Computed values

r²SCAN+rVV10 on rescaled r²SCAN geometries run on hexagonal ZrB2 (P6/mmm), H bound to the Zr vacancy, nearest neighbors of H: 1 B (remark: not checked against measurements) finished: interstitial H–vacancy binding energy without zero-point correction (positive = attractive) = 1.18 eV, energy released when the vacancy captures an interstitial H atom (positive if exothermic, with r²SCAN zero-point correction) = 1.22 eV
r²SCAN+rVV10 on rescaled r²SCAN geometries run on HfN (Fm-3m), H trapped at a vacancy of N, H next to 6 Hf (remark: not checked against measurements) finished: interstitial H–vacancy binding energy without zero-point correction (positive = attractive) = 1.70 eV, energy released when the vacancy captures an interstitial H atom (positive if exothermic, with r²SCAN zero-point correction) = 1.84 eV